DFT results

1. NaAg2PS4 in I-42m, neutral Ag vacancy, 32-atom cell, from the pure elements: r2SCAN meta-GGA formation energy 0.8 eV
2. Nb8N in P42/mnm: r2SCAN meta-GGA lattice constant a 9.603 Å, lattice constant c 3.263 Å
3. AuBi2Sb(10-10) in R-3m, film 7.4 angstroms in thickness: HSE06 hybrid DFT (remark: doubtful) work function 4.2 eV
4. GdCoC in P42/mmc: HSE06 hybrid DFT density of states within about 0.4 eV of the Fermi level 0.226 states/eV per atom, spin polarisation near the Fermi level 11.38 %, largest spin moment on one atom 6.954 μB
5. Ti2NbMo5 in I4/mmm, Nb-site Zr (ZrNb), 1 in every 4 substituted: DFT (PBEsol) density of states within about 0.4 eV of the Fermi level 1.004 states/eV per atom
6. FrAt in Pm-3m: PET-MAD-S 1.6 (machine-learned potential) volume 60 Å³/atom
7. Ba4NiSbO8 in P2/m: PBEsol+DMFT largest lasting moment of a d shell in the paramagnet 1.052 μB, largest instantaneous moment of a d shell 1.390 μB
8. Ba6PdAu2Ag in R3, neutral native Pd interstitial (Pd_{i}), 30-atom simulation cell: vdW-DF2 density of states within about 0.4 eV of the Fermi level 0.675 states/eV per atom
9. CsSnSb in C2/m: PET-MAD-S 1.6 (machine-learned potential) bulk modulus 14 GPa
10. Mg3RhPd2Ga3 in P-62m, neutral Rh on the Ga site (RhGa), 27-atom supercell, referenced to the pure elements: r2SCAN meta-GGA formation energy 0.8 eV
11. Ga4AlPSb4 in R3m: r2SCAN meta-GGA lattice constant a 4.256 Å, lattice constant c 52.02 Å
12. LaCuW2O8 in P-1, F substituting for O (site 7 of 8), 1 in 16: r2SCAN meta-GGA (remark: doubtful) calculated widest gap near the Fermi level 0.650 eV
13. W4C3 in I4/mmm, neutral C monovacancy (VC) (site 2 of 2), 35-atom simulation cell: r²SCAN+SOC density of states within about 0.4 eV of the Fermi level 0.393 states/eV per atom
14. Ca2Pt4AgGa3 in P-4m2, neutral native Ca interstitial (Ca_{i}), 40-atom simulation cell: HSE06 hybrid DFT density of states within about 0.4 eV of the Fermi level 0.267 states/eV per atom
15. SrCa8Pd6(0001) in R-3, film 12.0 angstroms in thickness: DFT (PBEsol) work function 2.6 eV
16. SrZn4O5 in C2/m: DFT (PBEsol) volume 11 Å³/atom
17. CaPd2GeSi(100) in I4mm, film 8.4 angstroms in thickness: r²SCAN+SOC surface energy 1.2 J/m2
18. Ba2Sr2Au4As3P in C2: r2SCAN meta-GGA volume 26 Å³/atom
19. LaNi2Ga(10-10) in P63/mmc, film 14.4 angstroms in thickness: DFT-LDA (remark: doubtful: it includes the strain energy of another functional's geometry) surface energy 1.8 J/m2
20. Ru4NiAl5(110) in P4/mmm, film 8.4 angstroms in thickness: MACE-MPA-0 (machine-learned potential) surface energy 2.2 J/m2
21. Co2Al5 in P63/mmc, Co-site Ir (IrCo) (12-fold site), 1 in every 8 substituted: r²SCAN+rVV10 density of states within about 0.4 eV of the Fermi level 0.244 states/eV per atom
22. Mg19Sn2In3 in P1, middle one of the dopant pairs: DFT (PBEsol) (remark: doubtful: the reference from which the result counts may be unsound) interaction energy of the pair (negative for attraction) 0.003 eV
23. VAlO3 in P21/m, (110) surface, 10.4 Å film: r²SCAN+D3(BJ)-ATM (remark: not the ground state; doubtful: it includes the strain energy of another functional's geometry) surface energy 1.3 J/m2
24. FeMn2S4 in Cm, neutral Fe-on-Mn antisite (4-fold site), 28-atom cell: r2SCAN meta-GGA density of states within about 0.4 eV of the Fermi level 0.453 states/eV per atom, spin polarisation near the Fermi level 44.46 %, net spin moment of the cell 0.182 μB, largest spin moment on one atom 3.948 μB